With LAK, we obtain for Cs2Ba2PAs [#99] an enthalpy of formation of -0.85 eV atom⁻¹.

Calculations on Fe6CN2 [P-31m] with DFT-PBEsol yield a lowest zone-centre optic mode frequency (negative when imaginary) of 151.2 cm-1.

With DFT-r2SCAN, we obtain for Cs3RbSe2 [P-4m2] a theoretical electronic band gap of 2.08 eV.

With DFT-PBEsol, we obtain for Sc5Sb4Se [#87] (-0.75% uniaxial deformation along [100]) a mean atomic volume of 23.4 Å³/atom.

With DFT-r2SCAN, we obtain for Sc4Pt3Zn [#123] (biaxial ε∥ = +1.6%, (001) plane) a density of states N(E) averaged over approximately EF ± 0.2 eV of 0.482 states/eV per atom and an average in-plane stress (tensile positive) of 2.945 GPa.

With DFT-HSE06, we obtain for HgMn3S2Te2 [Cm] (on the lattice of HgZn3S2Te2) a magnetic moment of 1.87 μB/atom.

With DFT-PBEsol, we obtain for RbMgCrCl6 [#149] a mean atomic volume of 27.6 Å³/atom.

Calculations on TiZrTaSe6 [#156] with HISS yield a theoretical electronic band gap of 0.00 eV.

With TPSS, we obtain for AgSn [Pm-3m] a mean atomic volume of 21.8 Å³/atom.

With TASK, we obtain for rutile tin dioxide (-0.8% uniaxial deformation along [110]) a theoretical electronic band gap of 2.81 eV. Measurements on unstrained SnO2 (P42/mnm) find a band gap of 3.6 eV (bulk).

Calculations on Be2Si2SbAs3 [#5] with SevenNet-l3i5 (machine-learned potential) yield a Hill-averaged shear modulus GH of 32.84 GPa, a VRH-averaged elastic modulus E of 85.01 GPa, a Poisson's ratio (Voigt–Reuss–Hill average) of 0.294, a longitudinal wave velocity of the polycrystalline aggregate of 5.155 km/s, a polycrystalline transverse sound velocity of 2.783 km/s and an elastic Debye temperature θD of 337.4 K.

With DFT-r2SCAN, we obtain for Pt4In [#74] (remark: doubtful) a density of states N(E) averaged over approximately EF ± 0.2 eV of 0.553 states/eV per atom.

Calculations on Ni2CoSn [#216] with AM05 (remark: doubtful: it includes the strain energy of another functional's geometry) yield an enthalpy of formation of -0.01 eV atom⁻¹.

With DFT-r2SCAN, we obtain for NaScW2O8 [#164] (in the NaAlW2O8 lattice) a median ħω of optical transitions of 8.362 eV.

Calculations on GeI3 [R-3] (-1.5% biaxial strain in the (10-10) plane) with PBEsol+D3 yield a mean atomic volume of 37.8 Å³/atom.

With DFT-r2SCAN, we obtain for SrMg2Cu [Cmcm] a reflectance at 589 nm of 60.29 %, a refractive index at 589 nm of 2.508, an imaginary part of the refractive index at 589 nm of 3.599, a refractive index at 193 nm of 0.603 and an imaginary part of the refractive index at 193 nm of 1.169.

With HSE12s, we obtain for RbCr5S8 [#12] a largest local magnetic moment (spin contribution) of 3.141 μ_B.

With DFT-PBEsol, we obtain for AgSbO [#62] a lowest zone-centre optic mode frequency (negative when imaginary) of -33.66 cm-1.

With DFT-PBEsol, we obtain for ZrIr2Au [#123] (-2% uniaxial deformation along [001]) a theoretical electronic band gap of 0.00 eV.

With DFT-PBEsol, we obtain for PtCuGaIn [#216] (remark: without LO-TO splitting) an ω_max(Γ) of 163 cm-1.

With DFT-r2SCAN, we obtain for Ga5N3O3 [#25] (in the Al5N3O3 lattice) (remark: doubtful) a hole effective mass (harmonic mean over directions) of 2.128 m_0.

Calculations on ordered ZnSe0.2Te0.8 [#8] (+2% uniaxial deformation along [001]) with DFT-r2SCAN yield a maximum distance from Te to its first-shell neighbors of 2.680 Å and a strain averaged over the two transverse directions of -0.432 %.

Calculations on FeNi5 [#123] (biaxial ε∥ = +1%, (001) plane) with PBEsol+DMFT yield a largest local d moment surviving at long times in the paramagnet of 2.216 μ_B and a largest unscreened (instantaneous) d-shell local moment of 2.593 μ_B.

Calculations on W2VSnS8 [#44] (biaxial ε∥ = -0.75%, (010) plane) with r2SCAN+D3(BJ) yield a maximum distance from S to its first-shell neighbors of 2.525 Å and a strain along the (010) plane normal of 0.398 %.